DFT results

| Formula | Symmetry | System | experiment | Functional | Result |
|---|---|---|---|---|---|
| BaSbH | R3m | - | - | r²SCAN | density 4.674 g/cm³; mean distance to the nearest neighbour 2.185 Å; lattice constant a 5.283 Å; lattice constant c 11.47 Å; mean distance from the Sb site to its first shell of neighbours 1.751 Å |
| InAlN2 | R-3m | +0.8% biaxial strain in the (11-20) plane | Al0.5In0.5N (alloy, wurtzite, P63mc): optical gap 2.56 eV (film, sputtered on sapphire, degenerate n-type 10^20-10^21 cm-3, Burstein-Moss shifted) | DSH | calculated smallest direct gap 3.412 eV |
| Ag5InF8 | C2/m | - | - | r²SCAN | volume 15.6 Å³/atom |
| Ni5Cu | P4/mmm | - | - | rVV10+SOC | density of states within about 0.2 eV of the Fermi level 1.450 states/eV per atom; largest spin moment on one atom 0.649 μB; largest orbital moment on one atom, in size 0.046 μB |